{"formula": "CsCu6P2", "sg": "P4/mmm", "xc": "r2SCAN meta-GGA", "theoretical density [g cm⁻³]": 5.94, "formation energy with respect to competing phases [meV per atom]": 8, "energy of cohesion [eV/atom]": 3.61, "density of states at the Fermi level [per eV per atom]": 0.33}
{"formula": "lanthanum nickel oxide La2NiO4", "sg": "#138", "observed": "La2NiO4 (Fmmm): density 7.02 g/cm³ (powder, 298 K, from literature cell parameters, X-ray density)", "xc": "r²SCAN+U", "theoretical density [g cm⁻³]": 6.95, "formation energy with respect to competing phases [meV per atom]": 10}
{"formula": "cobalt scandium chromium oxide CoScCrO4", "sg": "#74", "xc": "r2SCAN meta-GGA", "theoretical density [g cm⁻³]": 4.74, "formation energy with respect to competing phases [meV per atom]": 49, "energy of cohesion [eV/atom]": 5.93}
{"formula": "thallium(III) chloride (TlCl3)", "sg": "#58", "observed": "TlCl3 (C2/m): cohesive energy 2.23 eV per atom (heats of formation); TlCl3 (monoclinic, C2/m): density 4.7 g/cm³", "xc": "r²SCAN+rVV10", "theoretical density [g cm⁻³]": 4.91, "formation energy with respect to competing phases [meV per atom]": 25, "energy of cohesion [eV/atom]": 2.49}
{"formula": "cobalt osmium silicide CoOs3Si4", "sg": "#146", "xc": "r2SCAN meta-GGA", "theoretical density [g cm⁻³]": 12.00, "formation energy with respect to competing phases [meV per atom]": 42, "energy of cohesion [eV/atom]": 6.33, "density of states at the Fermi level [per eV per atom]": 0.35}
{"formula": "Zr2SrON2", "sg": "#164", "xc": "r2SCAN meta-GGA", "theoretical density [g cm⁻³]": 6.35, "formation energy with respect to competing phases [meV per atom]": 350, "energy of cohesion [eV/atom]": 6.21, "density of states at the Fermi level [per eV per atom]": 0.22}
{"formula": "Pd5Ag6Sb", "sg": "P4/mmm", "xc": "r2SCAN meta-GGA", "theoretical density [g cm⁻³]": 10.93, "formation energy with respect to competing phases [meV per atom]": 18, "energy of cohesion [eV/atom]": 3.53, "density of states at the Fermi level [per eV per atom]": 0.26}
{"formula": "calcium ruthenium oxide Ca4RuO6", "sg": "#167", "xc": "r2SCAN meta-GGA", "theoretical density [g cm⁻³]": 4.25, "formation energy with respect to competing phases [meV per atom]": 15, "energy of cohesion [eV/atom]": 5.56}
{"formula": "HgLi2SiC2", "sg": "#122", "xc": "r2SCAN meta-GGA", "theoretical density [g cm⁻³]": 6.85, "energy of cohesion [eV/atom]": 3.62}
{"formula": "β-YAl3", "sg": "R-3m", "observed": "YAl3 (hexagonal, high-temperature): density 3.6 g/cm³", "xc": "r2SCAN meta-GGA", "theoretical density [g cm⁻³]": 3.63, "formation energy with respect to competing phases [meV per atom]": 8, "density of states at the Fermi level [per eV per atom]": 0.31}
{"formula": "V-Pd-In compound V3Pd25In4", "sg": "#225", "xc": "r2SCAN meta-GGA", "theoretical density [g cm⁻³]": 11.07, "formation energy with respect to competing phases [meV per atom]": 58, "energy of cohesion [eV/atom]": 4.26, "density of states at the Fermi level [per eV per atom]": 0.68}
{"formula": "CsB4CN3", "sg": "P63/mmc", "xc": "r2SCAN meta-GGA", "theoretical density [g cm⁻³]": 2.81, "formation energy with respect to competing phases [meV per atom]": -66, "energy of cohesion [eV/atom]": 6.29}
{"formula": "Sn4TiGe3O12", "sg": "#122", "xc": "r2SCAN meta-GGA", "theoretical density [g cm⁻³]": 4.75, "formation energy with respect to competing phases [meV per atom]": 154, "energy of cohesion [eV/atom]": 4.91}
{"formula": "Ra24Si8O39(O2)", "sg": "I4/m", "case": "no spin", "xc": "r2SCAN meta-GGA", "theoretical density [g cm⁻³]": 7.96, "energy of cohesion [eV/atom]": 5.57}
{"formula": "Sc2CS", "sg": "#194", "xc": "r2SCAN meta-GGA", "theoretical density [g cm⁻³]": 3.62, "formation energy with respect to competing phases [meV per atom]": 7, "energy of cohesion [eV/atom]": 6.20}
{"formula": "GdGaO3", "sg": "Pnma", "xc": "r2SCAN meta-GGA", "theoretical density [g cm⁻³]": 8.11, "formation energy with respect to competing phases [meV per atom]": 24, "energy of cohesion [eV/atom]": 5.99}
{"formula": "ScGeSe3", "sg": "#162", "xc": "r²SCAN+rVV10", "theoretical density [g cm⁻³]": 4.71, "energy of cohesion [eV/atom]": 4.39}
{"formula": "Sr2SbS2", "sg": "#129", "xc": "r²SCAN+rVV10", "theoretical density [g cm⁻³]": 4.23, "formation energy with respect to competing phases [meV per atom]": 200, "energy of cohesion [eV/atom]": 4.36, "density of states at the Fermi level [per eV per atom]": 0.38}
{"formula": "lanthanum lutetium oxide (LaLuO3)", "sg": "#8", "xc": "r2SCAN meta-GGA", "theoretical density [g cm⁻³]": 8.08, "formation energy with respect to competing phases [meV per atom]": 60, "energy of cohesion [eV/atom]": 7.08}
{"formula": "HfGeBi", "sg": "#129", "xc": "r2SCAN meta-GGA", "theoretical density [g cm⁻³]": 11.61, "formation energy with respect to competing phases [meV per atom]": 140, "energy of cohesion [eV/atom]": 4.50, "density of states at the Fermi level [per eV per atom]": 0.36}
{"formula": "sodium gallium antimonide NaGaSb2", "sg": "#14", "xc": "r²SCAN+rVV10", "theoretical density [g cm⁻³]": 4.61, "energy of cohesion [eV/atom]": 2.72}
{"formula": "T′-La2CuO4", "sg": "I4/mmm", "observed": "La2CuO4 (Cmce): density 7.03 g/cm³ (single crystal, annealed in N2)", "xc": "r2SCAN meta-GGA", "theoretical density [g cm⁻³]": 6.69, "formation energy with respect to competing phases [meV per atom]": -7, "energy of cohesion [eV/atom]": 6.18}
{"formula": "Ti-Fe-Co compound Ti2FeCo5", "sg": "#123", "xc": "r2SCAN meta-GGA", "theoretical density [g cm⁻³]": 7.67, "formation energy with respect to competing phases [meV per atom]": 66, "energy of cohesion [eV/atom]": 4.90, "density of states at the Fermi level [per eV per atom]": 0.63}
{"formula": "BaO3", "sg": "P-421m", "xc": "r2SCAN meta-GGA", "theoretical density [g cm⁻³]": 5.29, "energy of cohesion [eV/atom]": 4.09}
{"formula": "Hf-Ta-Cu-Tl compound Hf4TaCu3Tl", "sg": "#63", "xc": "r2SCAN meta-GGA", "theoretical density [g cm⁻³]": 12.82, "formation energy with respect to competing phases [meV per atom]": 77, "energy of cohesion [eV/atom]": 5.30, "density of states at the Fermi level [per eV per atom]": 0.65}
{"formula": "Rb2ZnH4", "sg": "Pnma", "xc": "r2SCAN meta-GGA", "theoretical density [g cm⁻³]": 3.09, "formation energy with respect to competing phases [meV per atom]": -45, "energy of cohesion [eV/atom]": 2.08}
{"formula": "calcium tantalum oxide Ca4Ta2O9", "sg": "#165", "xc": "r2SCAN meta-GGA", "theoretical density [g cm⁻³]": 5.48, "formation energy with respect to competing phases [meV per atom]": 16, "energy of cohesion [eV/atom]": 6.65}
{"formula": "cadmium manganese tin oxide CdMnSn2O7", "sg": "#63", "xc": "r2SCAN meta-GGA", "theoretical density [g cm⁻³]": 6.92, "formation energy with respect to competing phases [meV per atom]": 52, "energy of cohesion [eV/atom]": 4.57}
{"formula": "iridium tungsten oxide Ir2W3O12", "sg": "#35", "xc": "r2SCAN meta-GGA", "theoretical density [g cm⁻³]": 9.45, "formation energy with respect to competing phases [meV per atom]": 160, "energy of cohesion [eV/atom]": 5.97}
{"formula": "mercury cadmium beryllium telluride HgCdBe2Te4", "sg": "#82", "xc": "r2SCAN meta-GGA", "theoretical density [g cm⁻³]": 6.20, "formation energy with respect to competing phases [meV per atom]": 21, "energy of cohesion [eV/atom]": 2.68}
{"formula": "ThY2KSb2Te2", "sg": "#166", "xc": "r²SCAN+rVV10", "theoretical density [g cm⁻³]": 6.00, "formation energy with respect to competing phases [meV per atom]": 13, "energy of cohesion [eV/atom]": 4.77, "density of states at the Fermi level [per eV per atom]": 0.23}
{"formula": "TiSb2", "sg": "Pnma", "xc": "r²SCAN+rVV10", "theoretical density [g cm⁻³]": 7.44, "formation energy with respect to competing phases [meV per atom]": 68, "energy of cohesion [eV/atom]": 3.89, "density of states at the Fermi level [per eV per atom]": 0.22}